double perovskite calcium magnesium tungstate by r²SCAN → total magnetic moment per atom 0.00 μB/atom